A (20-1)-oriented surface of gittinsite (ZrCaSi2O7) was studied in r2SCAN+rVV10, where its surface energy equals 1.56 J/m2. the InSb2Te(001) surface [No. 123] was studied in LDA, where its surface energy equals 0.44 J/m2. the Al3ErSrSiO3N4(0001) surface [No. 186] was studied in r2SCAN (remark: perhaps lowered by a distortion), where its surface energy equals 2.34 J/m2. The (111) surface of Y4Ir7Ge6 [Im-3m] was studied in r2SCAN, where its surface energy equals 1.72 J/m2. the Ti3HfN(010) surface [No. 31] was studied in r2SCAN, where its surface energy equals 2.04 J/m2. Within r2SCAN, the NiTaB2(201) surface [No. 62] (no spin) is found to have a surface energy of 3.07 J/m2. Within r2SCAN, the V5C2(001) surface [No. 2] is found to have a surface energy of 3.05 J/m2. Within r2SCAN, the PrCaSrSbO6(-112) surface [No. 2] is found to have a surface energy of 1.10 J/m2. the WV2O8(20-1) surface [No. 8] was studied in r2SCAN (remark: may be polar), where its surface energy equals 0.71 J/m2. Within r2SCAN+rVV10, the (01-2) surface of Bi3VO7 [P-1] (remark: perhaps lowered by a distortion) is found to have a surface energy of 0.65 J/m2. the Zn3LiNaO4(20-1) surface [No. 8] was studied in r2SCAN, where its surface energy equals 0.85 J/m2. the m-ZrLi2O3(10-1) surface was studied in r2SCAN, where its surface energy equals 0.97 J/m2. the K3NbO8(101) surface [No. 121] was studied in r2SCAN, where its surface energy equals 0.35 J/m2. the InMg2AgSe4(11-2) surface [No. 8] was studied in r2SCAN, where its surface energy equals 0.46 J/m2. Within r2SCAN, the InNb8(301) surface [No. 139] is found to have a surface energy of 2.12 J/m2. Within r2SCAN+rVV10, the (10-14) surface of Ag4Sn3Se8 [R-3m] is found to have a surface energy of 0.44 J/m2. Within r2SCAN, the IrCa3Si3(010) surface [No. 63] is found to have a surface energy of 0.89 J/m2. the Ag2O3(010) surface [No. 43] was studied in r2SCAN (remark: may be polar), where its surface energy equals 0.91 J/m2. Within r2SCAN+rVV10, the BeSiAsP(110) surface [No. 9] is found to have a surface energy of 1.32 J/m2. Within r2SCAN, the Pt3Si4(110) surface [No. 12] is found to have a surface energy of 1.10 J/m2. Within r2SCAN, the (010) surface of KMg5Ga3 [Cmcm] is found to have a surface energy of 0.54 J/m2. Within r2SCAN, the TcLa6O12(10-10) surface [No. 148] is found to have a surface energy of 0.75 J/m2. Within r2SCAN+rVV10, the (111) surface of La3GdO [Pm-3m] is found to have a surface energy of 0.99 J/m2. The (100) surface of zinc-blende GeC [F-43m] was studied in r2SCAN (remark: may be polar), where its surface energy equals 2.26 J/m2.